Formula	System	Functional	Remark	Result
Si(001)-(2×1):Cl surface, apart from the reacting sites	reaction PH2C(CH3)3(g) → PHC(CH3)3* + H* (dissociative adsorption) at the two atoms of one dimer (bare Si and bare Si), lateral cell area of 2.36 nm²	rev-vdW-DF2//r²SCAN+rVV10	r2SCAN+rVV10 missed its lab check on barriers	activation barrier (from the adsorbed state) 0.90 eV; transition-state energy (relative to the separated reactants) -1.02 eV; reverse barrier 1.13 eV
otherwise H-covered GaN(0001)	reaction H2(g) + CH3* → H* + CH4(g) (exchange with a surface group; the molecule's H atom bonds to the surface group's C atom, and the rest of the molecule stays on the surface) at a surface Ga atom, H on three top atoms in four, a neighbouring Ga bears H, 1.05 nm² cell	RPBE//r²SCAN+rVV10	not checked against measurements	activation barrier (from the adsorbed state) 0.99 eV; transition-state energy (relative to the separated reactants) 1.05 eV; reverse barrier (from the adsorbed products) 1.25 eV; overall barrier (largest rise from any state to a later one, desorption included) 1.05 eV
methylated amorphous SiO2 with 2.8 × 10¹⁴ Si-CH3/cm² and 1.4 × 10¹⁴ OH/cm² (SiOCH model)	reaction O-H* + SiMe2(tBu)(NMe2) → O-SiMe2(tBu)* + HNMe2 (SiMe2(tBu)(NMe2) = (tert-butyl)(dimethylamino)dimethylsilane), slab cell with a surface area of 1.45 nm²	r²SCAN+rVV10	this method missed its lab check on barriers; one patch of a glass that a learned potential made; the slab may have a lower form	activation barrier (from the adsorbed state) 0.58 eV; transition-state energy (relative to the separated reactants) -0.27 eV
α-AlF3(01-12) at its fivefold-coordinated site	ligand transfer F* + HCOOH → HCOO* + HF, which hands HCOO to a top Al atom (originally bonded to 5 F), A = 1.92 nm² per surface cell	r²SCAN+rVV10	this method missed its lab check on barriers; a lower path may exist	activation barrier (from the adsorbed state) 1.74 eV; transition-state energy (relative to the separated reactants) -0.44 eV; reverse barrier (from the adsorbed products) 1.69 eV
m-HfO2(-111) surface with mixed hydroxylation, 2.3 bridging and 2.3 terminal OH per nm²	reaction O-HfBr3* + H2O → O-HfBr2(OH)* + HBr (co-reactant's ligand exchange; following O-H* + HfBr4 → O-HfBr3* + HBr; the grafted Hf is bonded to two O and one OH of the surface), lateral cell area of 1.31 nm²	r²SCAN+rVV10	this method missed its lab check on barriers; a higher saddle may lie on the way; a lower path may exist; other bonds change too; the barrier may be largely the molecule's release from another site	activation barrier (from the adsorbed state) 1.65 eV; transition-state energy (relative to the separated reactants) -0.09 eV; reverse barrier (from an intermediate) 0.66 eV; overall barrier (largest rise from any state to a later one, desorption included) 1.95 eV
(0001)-oriented α-Al2O3 with a hydroxylated surface, 15.3 bridge-bonded OH per nm²	reaction O-H* + AlEt3 → O-AlEt2* + C2H6 (first ligand exchange), lateral cell area of 1.37 nm²	rev-vdW-DF2//r²SCAN+rVV10	r2SCAN+rVV10 missed its lab check on barriers; a higher saddle may lie on the way	activation barrier (from the adsorbed state) 0.63 eV; transition-state energy (relative to the separated reactants) -0.90 eV; reverse barrier (from the adsorbed products) 1.54 eV
Si0.5Ge0.5(100)-2×1 surface with one hydrogen atom bonded to each end of every dimer	reaction Si-H* + BCl3 → Si-Cl* + BHCl2, slab cell with a surface area of 1.22 nm²	rev-vdW-DF2//r²SCAN+rVV10	r2SCAN+rVV10 missed its lab check on barriers; one random arrangement of the alloy	activation barrier (from the adsorbed state) 0.52 eV; transition-state energy (relative to the separated reactants) 0.25 eV
otherwise H-covered Si(001)-2×1, with one Ga atom in the nearest like top site that isn't bonded to the site	reaction SiH2Cl2(g) → SiH2Cl* + Cl* (dissociative adsorption) at the two atoms of one dimer (bare Si and bare Si), no H on Ga, 2.36 nm² cell	HSE06-D3(BJ)//r²SCAN+rVV10 with a ωB97M-V cluster correction	r2SCAN+rVV10 missed its lab check on barriers	activation barrier (from the adsorbed state) 0.15 eV; transition-state energy (relative to the separated reactants) -0.46 eV; reverse barrier 2.05 eV; overall barrier (largest rise from any state to a later one) 0.15 eV
clean strained Ge(001)-(2×1), ε_∥ = −3.0%	reaction SiH4(g) → SiH3* + H* (dissociative adsorption) at the two atoms of one dimer (bare Ge and bare Ge), lateral cell area of 2.41 nm²	rev-vdW-DF2//r²SCAN+rVV10	r2SCAN+rVV10 missed its lab check on barriers	activation barrier (from the adsorbed state) 0.74 eV; transition-state energy (relative to the separated reactants) 0.48 eV; reverse barrier 1.61 eV; overall barrier (largest rise from any state to a later one) 0.74 eV
Cu2O(100) model of the Cu native oxide, with 5.6 bridging OH sites per nm²	reaction Ru(EtCp)(NC4H4) → C11H12NRu* + H* (by C-H scission; Ru(EtCp)(NC4H4) = (ethylcyclopentadienyl)(pyrrolyl)ruthenium), slab cell with a surface area of 1.43 nm²	rev-vdW-DF2//r²SCAN+rVV10	r2SCAN+rVV10 missed its lab check on barriers	activation barrier (from the adsorbed state) 1.54 eV; transition-state energy (relative to the separated reactants) 0.57 eV
bare tungsten(110)	reaction C2H5S* → C2H4 + SH* at a full inhibitor layer of diethyl sulfide (bound by Et2S → C2H5S* + C2H5*; 2.7 per nm²), slab cell with a surface area of 1.48 nm²	r²SCAN+rVV10	this method missed its lab check on layers' densities and losses; a higher saddle may lie on the way	activation barrier 1.46 eV
TiN (100), bare	reaction WF6 → WF5* + F* at a full inhibitor layer of butanethiol (bound by BuSH → C4H9S* + ½ H2; 5.6 per nm²), slab cell with a surface area of 1.78 nm²	r²SCAN+rVV10	not checked against measurements; an unconfirmed saddle; its electronic state is in doubt; other bonds change too; the inhibitors move aside, over an unknown barrier; the reference layer relaxed to a lower form	activation barrier (from the adsorbed state) 1.42 eV